Formula	Space group	System	Functional	Remark	Result
elementary step Rh(CH3)Cl2* + H* → RhCl2* + CH4* on Rh(111)	-	-	optB88-vdW//rev-vdW-DF2	this method puts whole depositions too far uphill	reaction energy with each species adsorbed separately -0.26 eV
amorphous HfO2 and amorphous SiO2 between TiN(001) electrodes with 1.7 more O per nm²	-	O atom (bonded to 2 Si at 1.60 to 1.63 Å with an angle of 156°; 2.5 Å from the defect's centre; 4.5 Å into the amorphous SiO2 from the electrode's outer plane) at F on O's site (2.1 Å into the amorphous SiO2 from the electrode's outer plane) in a stack	r2SCAN ΔSCF	atoms' shifts narrowly missed their lab check; one small model of the interface	O 1s CLS vs. the same atom with the defect absent 0.69 eV
β-Si3N4(0001) with surface group densities of 6.0 nm⁻² for NH2 and 6.0 nm⁻² for NH	-	etch step (*N)2GeF2 + HF(g) + H2O(g) → (*N)GeF3···*NH + H2O(g) (HF adding across the Ge-N back bond, with H2O as the proton's relay; once the site has reacted with 1 HF; Ge in place of the reacting Si atom; the site also has a dative bond to *NH2), 1.50 nm² cell	r2SCAN+rVV10	a lower adsorbed state, with the proton already passed, may exist	vibrational zero-point correction to ΔE‡ with respect to the pre-reaction adsorption complex -0.13 eV; ZPE correction to the coadsorption energy of both molecules before reaction 0.17 eV
hydrogenated amorphous silicon carbide (SiC:H) with 42% H (modelled as Si40C44H60)	-	reaction Si-H + H2O → Si-OH + H2 of one molecule with one Si-H bond, at one 1.49 Å bond picked for a low transition state, with the attacked Si bonded to H at 1.49, C at 1.86, C at 1.90 and C at 1.92 Å, and the leaving H to 1 Si	PBE0-D3(BJ) on r2SCAN+rVV10 geometries	barely checked against measurements; the glass is a bond-switching model; probably about 0.2 eV too low, to judge by coupled cluster on molecules	E(TS) − E(free molecule) − E(empty glass) 1.26 eV; E_a (from the molecule's lowest state next to the bond) 1.63 eV
gas-phase reaction BCl3 → BCl2 + Cl	-	-	a collision-limit estimate on r2SCAN-D4//PBE0-D3(BJ)	not checked against measurements	common logarithm of an upper bound on the high-pressure-limit rate constant in s⁻¹ at 200 °C -35.6; common logarithm of an upper bound on the high-pressure-limit rate constant in s⁻¹ at 300 °C -26.4; common logarithm of an upper bound on the high-pressure-limit rate constant in s⁻¹ at 400 °C -19.9
Ru	P63/mmc	under a constant hydrostatic pressure of 8 GPa	PBEsol	-	unit-cell parameter a 2.671 Å; c-axis length 4.219 Å
Pca2₁ HfO2 with 3.12% Be on cation sites, compensated by vacancies on 1.56% of O sites	-	(001) film at -2% biaxial strain, one quasi-random Hf31BeO63 cell, single domain, axis 1 the long one and 3 along the polarization as counted from fluorite	r2SCAN+rVV10	not checked against measurements	stiffness coefficient C11 445 GPa; stiffness coefficient C22 403 GPa; stiffness coefficient C33 414 GPa; stiffness coefficient C23 144 GPa; stiffness coefficient C13 141 GPa; stiffness coefficient C12 197 GPa
fcc Ir(100) with 7.6 F atoms per nm², deposited at random and annealed	-	mean of 2 samples, 118 Å² surface cell	PBEsol + spin-orbit coupling + Boltzmann transport	the same calculation in r2SCAN missed its lab check	complement of the specularity parameter, 1 - p (0 for specular scattering) 0.790; surface-scattering contribution to the resistivity–thickness product per surface, thick-film limit 6.07 μΩ cm nm
In2O3 in the amorphous phase	-	O atom (bonded to 3 In; 2.95 Å from the defect) at an O vacancy (charge 0; the missing O was bonded to 3 In; nearest metals In at 1.5 Å, In at 2.0 Å, In at 2.3 Å, In at 3.4 Å and In at 3.6 Å)	LAK on r2SCAN geometries	such values missed their lab check; a learned potential made the glass; it may ionize in a larger cell	¹⁷O quadrupole coupling C_Q (eQV_zz/h) 4.70 MHz
molybdenite (molybdenum disulphide)	P6_3/mmc	O(S)–Va(Mo) pair, 2H polytype, at the measured lattice, charge -2, atom: Mo with 1 O at 1.91 Å and 5 S at 2.35 to 2.45 Å, 1.9 Å from the defect	r2SCAN	-	QTAIM atomic charge of Mo in the ground state 1.57 e; shift in the QTAIM atomic charge of Mo from its value in the defect-free crystal 0.31 e
Mo at the CSL interface of Ru(0001) with two graphene layers	-	one solute atom per 0.82 nm², matched at 13:16 surface cells, rotated by 13.9°, graphene strained by -1% and -1%	RPBE+D4	the same calculation in r2SCAN missed its lab check; an idealized interface, with no sites tried inside the graphene	solute-induced change in the work of separation per solute atom in the Rice-Wang model, solute on the Ru side after fracture (negative = embrittling) 0.06 eV
gaseous SiH3(NSi2H6)	-	name: trisilylamine (TSA)	binary-encounter-Bethe (BEB) theory on Hartree-Fock orbitals with an ωB97M-V threshold	not checked against measurements	electron-impact total ionization cross section (TICS) at 10 eV 0.0371 Å²; electron-impact total ionization cross section (TICS) at 12 eV 0.328 Å²; electron-impact total ionization cross section (TICS) at 15 eV 1.63 Å²; electron-impact total ionization cross section (TICS) at 20 eV 5.09 Å²; electron-impact total ionization cross section (TICS) at 30 eV 10.0 Å²; electron-impact total ionization cross section (TICS) at 50 eV 13.4 Å²
Si-F scission by OH⁻ (aq., Si(SiH3)3-F cluster for post-halogen-etch Si)	-	no further explicit waters, etchant at 1 mol/L, associative path	DLPNO-CCSD(T)/CBS//B3LYP-D4 plus ωB97M-V/SMD solvation	this method missed its lab check; with so few waters the separated reactants lie too high, so the etchant seems too reactive	largest free energy barrier at 25 °C measured from the reactants or any preceding minimum 32.1 kJ mol⁻¹; lg(k/s⁻¹) per bond from Eyring theory at 25 °C and c(etchant) = 1 mol/L 7.2
polar o-phase (Pca21) ZrO2 (011) film with 8 layers of metal ions and vacuum on both sides	-	polar axis c, with 2 × (O replaced by 2 F) on each face per 38 Å² cell	r2SCAN+rVV10	not checked against measurements; it may have no barrier to the lower form; only metastable	effective coordination number (ECN) in cation layer 7, counting from the positively polarised face 6.5; effective coordination number (ECN) in cation layer 8, counting from the positively polarised face 5.6
dissociative ionization of gaseous WH6 into WH5 + H⁺ + 2 e⁻ by electron impact	-	-	CCSD(T)//ωB97X-D3(BJ)	not checked against measurements	thermochemical onset at 0 K 16.36 eV
tetragonal (P42/nmc) ZrO2 with Ce on 6.25% of the cation sites	-	clamped to the polar phase's (111) plane at +3% biaxial strain, in its own lowest orientation, one quasi-random Zr30Ce2O64 cell	PBEsol	not checked against measurements; the tetragonal cell is distorted, and is tetragonal only on average	mean optical dielectric constant 5.66